Crystal  Case  Method  Remark  ⁷¹Ga C_Q [MHz]  EFG asymmetry parameter η
InGaZnO4 in the amorphous state  Ga atom (bonded to 5 O; 3.98 Å from the defect) at an O vacancy (charge 0; the missing O was bonded to 1 In, 1 Ga and 1 Zn; nearest metals In at 1.8 Å, Zn at 1.9 Å, Ga at 2.3 Å, In at 2.9 Å and In at 3.5 Å)  DFT (r2SCAN)  such values missed their lab check; a learned potential made the glass  -25.6  0.56